Simulation summary

crystal	case	theory	remark	energy of the final state with respect to the neutral site plus free H2 [eV]
O vacancy near the interface between amorphous HfO2 and monolayer WSe2, HfO2 on top	2.0 Å into the amorphous HfO2 from interface 1, total charge 0, reaction: the O vacancy + H2 → 2 H on its cations	HISS	one path at one site in one model; the H2 is bound to the site; not checked against measurements	-1.94
V_O near the Al2O3/Al0.25Ga0.75N(0001) interface	0.8 Å into the amorphous Al2O3 from interface 1, the Ga face, (0001), of Al0.25Ga0.75N against Al2O3, total charge 0, reaction: the O vacancy + H2 → 2 H on its cations	HSE06	one path at one site in one model; an end point may not be fully relaxed; the path dips below its end; the products have a lower arrangement; not checked against measurements	0.65
regular Hf-O bond near the interface of HfO2 on Si(001)	1.7 Å into the amorphous HfO2 from interface 1, the upper (001) face of Si against HfO2, total charge 0, reaction: among the atoms of Hf-O + H2, a step that breaks Si-O and H-H and forms Si-H, O-Hf and O-H	r²SCAN+rVV10	one path at one site in one model; an end point may not be fully relaxed; not checked against measurements	1.54
near-interfacial V_O in an amorphous Al2O3/InGa3Zn2O8 bilayer, both layers amorphous	2.3 Å into the amorphous InGa3Zn2O8 from interface 2, total charge 0, reaction: the O vacancy + H2 → 2 H on its cations	r2SCAN	one path at one site in one model; not checked against measurements	-0.03
normal Hf-O bond near the interface of a-HfO2 on a-InGaZn4O7	0.9 Å into the amorphous HfO2 from interface 1, total charge 0, reaction: Hf-O + H2 → Hf-H + H-O	HSE06	one path at one site in one model; an end point may not be fully relaxed; not checked against measurements	1.57
an O vacancy near the interface of amorphous HfO2 on amorphous In2O3	5.4 Å into the amorphous HfO2 from interface 1, total charge 0, reaction: the O vacancy + H2 → 2 H on its cations	r2SCAN	one path at one site in one model; may include a change elsewhere in the stack; not checked against measurements	-1.25
an O vacancy near the interface of amorphous ZrO2 on amorphous Al2O3	0.1 Å into the amorphous Al2O3 from interface 1, total charge 0, reaction: the O vacancy + H2 → 2 H on its cations	HSE06	one path at one site in one model; not checked against measurements	-1.61
a regular Si-O bond near the interface of amorphous HfO2 on amorphous SiO2	1.3 Å into the amorphous SiO2 from interface 1, total charge 0, reaction: Si-O + H2 → Si-H + H-O	r2SCAN	one path at one site in one model; the products have a lower arrangement; not checked against measurements	3.02
normal Zn-O bond near the interface of a-HfO2 on a-InGa3Zn2O8	0.3 Å into the amorphous HfO2 from interface 1, total charge 0, reaction: Zn-O + H2 → Zn-H + H-O	HSE06	one path at one site in one model; the bonds that change differ from those named; an end point may not be fully relaxed; may include a change elsewhere in the stack; the end differs between HSE06 and r2SCAN; not checked against measurements	0.46
V_O near the interface of orthorhombic Hf0.5Zr0.5O2 with its (100) face on amorphous Al2O3	0.0 Å into the amorphous Al2O3 from interface 1, total charge 0, reaction: among the atoms of the O vacancy + H2, a step that breaks Al-H and Al-H and forms Zr-H and Hf-H	r2SCAN	one path at one site in one model; the products have a lower arrangement; not checked against measurements	-1.13
near-interfacial V_O in Si0.75Ge0.25(001)/SiO2/HfO2 (Si0.75Ge0.25 pseudomorphic to Si)	2.6 Å into the amorphous SiO2 from interface 1, the upper (001) face of Si0.75Ge0.25 against SiO2, total charge 0, reaction: among the atoms of Si-Si + H2, a step that breaks H-H and forms Hf-O, Si-H and Si-H	HISS	one path at one site in one model; not checked against measurements	-2.38
regular Al-O bond near the interface of amorphous Al2O3 on β-Ga2O3(-201)	1.7 Å into the amorphous Al2O3 from interface 1, total charge 0, reaction: among the atoms of Al-O + H2, a step that breaks Al-O and forms Al-H	HSE06	one path at one site in one model; an end point may not be fully relaxed; not checked against measurements	2.16
near-interfacial V_O in an amorphous La2O3/SiO2 bilayer, both layers amorphous	1.8 Å into the amorphous La2O3 from interface 1, total charge 0, reaction: the O vacancy + H2 → 2 H on its cations	RPBE	one path at one site in one model; the products have a lower arrangement; a lower spin state wasn't relaxed; not checked against measurements	-1.68
near-interfacial V_O in an amorphous Al2O3/In3GaZn2O8 bilayer, both layers amorphous	0.4 Å into the amorphous Al2O3 from interface 1, total charge 0, reaction: the O vacancy + H2 → 2 H on its cations	HISS	one path at one site in one model; may include a change elsewhere in the stack; not checked against measurements	-0.81
an O vacancy near the interface of amorphous SiO2 on amorphous InGaZnO4 (model 2)	1.3 Å into the amorphous InGaZnO4 from interface 2, total charge 0, reaction: the O vacancy + H2 → 2 H on its cations	HISS	one path at one site in one model; an end point may not be fully relaxed; not checked against measurements	0.20
regular In–O bond near the a-Al2O3/bixbyite In2O3(001) interface	0.3 Å into the amorphous Al2O3 from interface 1, total charge 0, reaction: In-O + H2 → In-H + H-O	RPBE	one path at one site in one model; the bonds that change differ from those named; the products have a lower arrangement; not checked against measurements	1.02
O-vacancy defect near the Al2O3–In0.5Ga0.5As(001) (cation-terminated) interface	0.1 Å into the In0.5Ga0.5As from interface 1, the upper cation-terminated (001) face of In0.5Ga0.5As against Al2O3, total charge 0, reaction: the O vacancy + H2 → 2 H on its cations	r2SCAN	one path at one site in one model; an end point may not be fully relaxed; the path dips below its end; not checked against measurements	1.17
near-interfacial V_O in an amorphous Al2O3/InGaZnO4 bilayer, both layers amorphous	2.0 Å into the amorphous Al2O3 from interface 2, total charge 0, reaction: the O vacancy + H2 → 2 H on its cations	HSE06	one path at one site in one model; may include a change elsewhere in the stack; not checked against measurements	-0.21
near-interfacial V_O in an amorphous HfO2/InGaZnO4 bilayer, both layers amorphous	0.7 Å into the amorphous HfO2 from interface 2, total charge 0, reaction: the O vacancy + H2 → 2 H on its cations	RPBE	one path at one site in one model; not checked against measurements	0.56
O vacancy near an interface of the HfO2/SiO2/Si(001) stack	1.1 Å into the amorphous HfO2 from interface 2, the first interface of SiO2 with HfO2, total charge 0, reaction: the O vacancy + H2 → 2 H on its cations	HSE06	one path at one site in one model; the H2 is bound to the site; not checked against measurements	-1.67
near-interfacial V_O in an amorphous HfO2/Al2O3 bilayer, both layers amorphous	5.5 Å into the amorphous HfO2 from interface 1, total charge 0, reaction: the O vacancy + H2 → 2 H on its cations	HSE06	one path at one site in one model; may include a change elsewhere in the stack; not checked against measurements	-1.33
V_O near the interface of orthorhombic Hf0.5Zr0.5O2 with its (100) face on amorphous SiO2	1.8 Å into the amorphous SiO2 from interface 1, total charge 0, reaction: Si-Si + H2 → Si-H + H-Si	RPBE	one path at one site in one model; the products have a lower arrangement; not checked against measurements	1.14
near-interfacial V_O in an amorphous Al2O3/InGaZn4O7 bilayer, both layers amorphous	2.2 Å into the amorphous InGaZn4O7 from interface 1, total charge 0, reaction: the O vacancy + H2 → 2 H on its cations	r2SCAN	one path at one site in one model; not checked against measurements	-0.39
O vacancy near the interface between amorphous Al2O3 and monolayer MoS2, Al2O3 on top	1.5 Å into the amorphous Al2O3 from interface 1, total charge 0, reaction: the O vacancy + H2 → 2 H on its cations	HSE06+D3(BJ)	one path at one site in one model; an end point may not be fully relaxed; may include a change elsewhere in the stack; not checked against measurements	-0.80